Computed values

LaPdSi₃ in I4mm by DFT-r2SCAN -> shear modulus 58 GPa, Young modulus 149 GPa
Cs₄Pb₃Ge in P4̄3n by r²SCAN+rVV10 -> shear modulus 5 GPa, Young modulus 13 GPa
ZnGaNbWMoO8 in Cc by DFT-r2SCAN -> shear modulus 91 GPa, Young modulus 238 GPa
Ba₂PtIn₂BiAs₂ in P3m1 by r²SCAN+rVV10 -> shear modulus 23 GPa, Young modulus 59 GPa
Hf₃Ta₇C₆ in Pm by DFT-r2SCAN -> shear modulus 157 GPa, Young modulus 390 GPa
Na₅Mn₂AlF₁₂ in P2₁/c by r²SCAN+U -> shear modulus 29 GPa, Young modulus 74 GPa
Re₃CN in P6₃mc by DFT-r2SCAN -> shear modulus 237 GPa, Young modulus 595 GPa
LiCa₂Pd₆ in Fm3̄m by DFT-r2SCAN -> shear modulus 13 GPa, Young modulus 36 GPa
HfTiC2 in R-3m by DFT-r2SCAN -> shear modulus 189 GPa, Young modulus 452 GPa
Ti5C4H in C2/m by DFT-r2SCAN -> shear modulus 164 GPa, Young modulus 394 GPa
Ra₆TmAc(BO₃)₆ in R3̄ by DFT-r2SCAN -> shear modulus 31 GPa, Young modulus 79 GPa
Zr₃B₄N in R3̄m by DFT-r2SCAN -> shear modulus 211 GPa, Young modulus 492 GPa
AlTi4Si2N8 in R3m by DFT-PBEsol -> shear modulus 95 GPa, Young modulus 227 GPa
Ti₅NbSb₂ in P4̄m2 by r²SCAN+rVV10 -> shear modulus 65 GPa, Young modulus 167 GPa
TaW₂ in P3̄m1 by DFT-r2SCAN -> shear modulus 110 GPa, Young modulus 292 GPa
Li₂HgSiSe₄ in P4̄2m by r²SCAN+rVV10 -> shear modulus 15 GPa, Young modulus 40 GPa
Cs₂HgSnTe₄ in C2/c by r²SCAN+rVV10 -> shear modulus 5 GPa, Young modulus 15 GPa
MgGe2As2Se2 in R-3m by r²SCAN+rVV10 -> shear modulus 25 GPa, Young modulus 61 GPa
MgZnSi₂P₄ in I4̄ by r²SCAN+rVV10 -> shear modulus 46 GPa, Young modulus 118 GPa
TiNbC₂ in I4₁/amd by DFT-r2SCAN -> shear modulus 216 GPa, Young modulus 518 GPa
Mg₃CdZn₂Te₆ in Cm by r²SCAN+rVV10 -> shear modulus 16 GPa, Young modulus 43 GPa
CoRuSiP in Pmn21 by DFT-r2SCAN -> shear modulus 126 GPa, Young modulus 318 GPa
AgHgZnInSeS₃ in P1 by DFT-r2SCAN -> shear modulus 18 GPa, Young modulus 50 GPa
SrCuBS₄ in I4̄ by DFT-r2SCAN -> shear modulus 28 GPa, Young modulus 72 GPa
BeAl₂HfN₄ in Pc by DFT-r2SCAN -> shear modulus 85 GPa, Young modulus 220 GPa
ordered GeTe₀.₇₅Se₀.₂₅ in R3m by r²SCAN+rVV10 -> shear modulus 26 GPa, Young modulus 64 GPa
NbMoCH in P4/mmm by DFT-r2SCAN -> shear modulus 178 GPa, Young modulus 441 GPa
Be4B6O12S in P63mc by DFT-r2SCAN -> shear modulus 121 GPa, Young modulus 298 GPa
Ca₂In₄As₃P in P3m1 by r²SCAN+rVV10 -> shear modulus 36 GPa, Young modulus 89 GPa
ZnBeSiO₄ in R3 by DFT-r2SCAN -> shear modulus 64 GPa, Young modulus 170 GPa
CaRhIr in Imma by DFT-r2SCAN -> shear modulus 64 GPa, Young modulus 169 GPa
Lu₂O₃ in R3̄c by DFT-r2SCAN -> shear modulus 76 GPa, Young modulus 198 GPa [measured: Lu2O3 (Ia-3): Young's modulus 178 GPa (ceramic); Lu2O3 (Mn2O3 type, Ia-3): shear modulus 69.31 GPa (polycrystal, 293 K, 96% dense, resonance)]